Crystal & Space group & Case & Method & Remark & E_vac − E_CBM [eV] & measured \\
\hline
Si₃CGe₂ & I4̄m2 & (1 0 0) facet, 3.6 Å film & PBE & - & 4.26 & - \\
ordered Cs₀.₅Li₀.₅Br & P4/nmm & (1 0 0) facet, 10.5 Å film & HSE06@PBE & - & 1.53 & - \\
BiInSe₂Te & R3m & 2D sheet, 1 layer & PBE+D3(BJ) & - & 4.83 & - \\
alpha-cristobalite SiO₂ & - & (0 0 1) facet, 8.8 Å film & PBEsol & - & 4.42 & SiO2 (phase not stated): electron affinity 0.9 eV \\
SnAsSe₃ & R3̄ & 2D sheet, 2 layers & rev-vdW-DF2 & - & 4.90 & - \\
MoSSe & P3m1 & 2D sheet, 1 layer & LDA & doubtful & 3.99 & - \\
ordered GaTe₀.₅Se₀.₅ & P3m1 & 2D sheet, 3 layers & PBE+D3+SOC & doubtful & 4.36 & - \\
AlVC2 & P63mc & (11-20) surface, 6.6 Å film & revPBE & - & 3.71 & - \\
ScInAlN₃ & Imm2 & (0 1 0) facet, 8.9 Å film & WC & - & 2.83 & - \\
ordered In₀.₅Ga₀.₅As₀.₅Sb₀.₅ & P3m1 & (112̄0) facet, 6.6 Å film & PBE & - & 4.46 & - \\
rutile TiO₂ & - & (1 0 0) facet, 11.5 Å film & rSCAN & - & 5.68 & TiO2 (rutile, P42/mnm): electron affinity 4 eV (single crystal, vacuum-reduced n-type, derived using Au work function 4.9 eV, Au Schottky barrier height) \\
hexagonal Na₃Bi & P6₃/mmc & (0001) facet, 19.2 Å film & LDA & - & 2.95 & - \\
hexagonal ZnTe & P6₃mc & (101̄0) facet, 14.8 Å film & PBE0@PBE & - & 2.81 & ZnTe (F-43m): electron affinity 3.5 eV (approximate value) \\
Mg₃P₂ & Pn3̄m & (1 1 1) facet, 10.4 Å film & PBEsol & - & 3.04 & - \\
HfSiO₄ & Cmmm & (0 1 0) facet, 6.6 Å film & HSE06@PBE & - & 4.51 & - \\
CsI & - & (110) thin film, about 11 Å thick, with K for the outermost Cs & LDA & - & 2.53 & - \\
Ga4TeSe2S & P2/m & sheet, 2 layers & PBE+D3(BJ) & - & 3.87 & - \\
Zn₂PI & R3m & (112̄0) facet, 6.0 Å film & HSE06@PBE & - & 3.33 & - \\
ordered Ge₀.₅Si₀.₅O₂ & Cmmm & (1 0 0) facet, 9.1 Å film & LDA & - & 5.81 & - \\
KSbO2 & C2/c & (001) surface, 6.9 Å film & PBEsol & - & 2.60 & - \\
ordered Ga₀.₈Al₀.₂P & R3m & (112̄0) facet, 3.8 Å film & LDA & - & 4.04 & - \\
HfSnO₄ & P2₁/m & (0 1 0) facet, 5.2 Å film & PBE & - & 4.19 & - \\
ordered MgS₀.₅Se₀.₅ & R3m & (112̄0) facet, 14.2 Å film & LDA & - & 3.59 & - \\
WZ InAs & - & (101̄0) facet, 7.4 Å film & r2SCAN+rVV10 & - & 4.06 & InAs (zincblende, F-43m): electron affinity 4.9 eV (298 K) \\